Calculated properties

At the r²SCAN+rVV10 level, cotunnite-type SrCl2 (Pnma) shows a net spin moment of 0.00 μB/atom.
At the r²SCAN+rVV10 level, WC-type ZrSe (P-6m2) shows a net spin moment of 0.00 μB/atom.
According to r²SCAN+rVV10, BaAs2 (P2_1/c) has a net spin moment of 0.00 μB/atom.
According to r²SCAN+rVV10, TiP2S7 (C2) has a net spin moment of 0.00 μB/atom.
At the DFT (r2SCAN) level, MgBe2As2 (P-3m1) shows a net spin moment of 0.00 μB/atom.
At the DFT (r2SCAN) level, W2LiNaN2F8 (P-4) shows a net spin moment of 0.00 μB/atom.
At the DFT (r2SCAN) level, MgTaO(PO4)F2 (Cmce) shows a net spin moment of 0.00 μB/atom.
According to r²SCAN+rVV10, SnO2 (I-42d) has a net spin moment of 0.00 μB/atom.
According to DFT (r2SCAN), NaTl2ScCl6 (Fm-3m) has a net spin moment of 0.00 μB/atom.
According to DFT (r2SCAN), Sc2KF7 (Cmmm) has a net spin moment of 0.00 μB/atom.
According to r²SCAN+rVV10, AlAgSe2 (P-4m2) has a net spin moment of 0.00 μB/atom.
According to DFT (PBEsol), Mo2NH (R-3m) has a net spin moment of 0.00 μB/atom.